DFT results

DFT (r2SCAN) predicts that a W_{Cd} center in zincblende cadmium(II) telluride [F4̄3m] (most stable configuration of each charge state) (remark: not checked against measurements) has a relaxation volume (charge 0) of -6.6 Å³, a slope of the formation energy with tensile biaxial strain in the (001) plane (charge 0, minimum over orientations) of -46 meV/%, a slope of the formation energy with tensile biaxial strain in the (001) plane (charge 0, maximum over orientations) of 40 meV/%, a slope of the formation energy with tensile strain under uniaxial stress along [110] (charge 0, minimum over orientations) of -23 meV/% and a slope of the formation energy with tensile strain under uniaxial stress along [110] (charge 0, maximum over orientations) of 20 meV/%.
r2SCAN+rVV10 predicts that NO adsorbed on Si(110), with one H on each top Si atom (coverage 0.80 per nm², intact) (remark: at best metastable, as a reacted form is lower in r2SCAN+rVV10) has a deformation energy of the surface of 0.00 eV, a deformation energy of the adsorbate of 0.00 eV, an interaction energy of the deformed adsorbate and surface of -0.12 eV, a nonlocal dispersion term of the adsorption energy of -0.07 eV, a zero-point energy change on adsorption of 0.02 eV and a highest harmonic wavenumber of the adsorbate of 1935 cm-1.